{"formula": "Th₅CSb₃", "sg": "#193", "case": "(112̄0) slab", "xc": "r2SCAN", "γ_surf [J/m^2]": 1.1}
{"formula": "Ca₇SnV₈O₁₆", "sg": "#5", "case": "(121̄) slab", "xc": "r2SCAN", "γ_surf [J/m^2]": 0.9}
{"formula": "Sc₃Rh₂Hg₃", "sg": "#189", "case": "(112̄1) slab", "xc": "r2SCAN", "γ_surf [J/m^2]": 1.1}
{"formula": "LaMn₂B₆", "sg": "#71", "case": "(121) slab, non-spin-polarized", "xc": "r2SCAN", "γ_surf [J/m^2]": 1.8}
{"formula": "W₂Mn₃Si", "sg": "#194", "case": "(112̄0) slab", "xc": "r2SCAN", "γ_surf [J/m^2]": 2.4}
{"formula": "NiGa₇Al₂₄N₃₂", "sg": "#8", "case": "(110) slab", "xc": "r2SCAN", "γ_surf [J/m^2]": 2.3}
{"formula": "C49 ZrSi₂", "case": "(131) slab", "xc": "PBEsol", "γ_surf [J/m^2]": 1.8}
{"formula": "Er₄Sb₃Se", "sg": "#166", "case": "(011̄8) slab", "xc": "r2SCAN+rVV10", "γ_surf [J/m^2]": 0.7}
{"formula": "Bi₂O₂(SO₄)", "sg": "#15", "case": "(111) slab", "xc": "r2SCAN", "γ_surf [J/m^2]": 0.5}
{"formula": "MnCoAl₂", "sg": "#123", "case": "(110) slab", "xc": "r2SCAN", "γ_surf [J/m^2]": 2.0}
{"formula": "Fe5Ir4", "sg": "I4/mmm", "case": "(100) surface", "xc": "r2SCAN", "γ_surf [J/m^2]": 2.4}
{"formula": "InAsTe3", "sg": "C2/m", "case": "(401) surface", "xc": "r2SCAN", "remark": "may be polar", "γ_surf [J/m^2]": 0.2}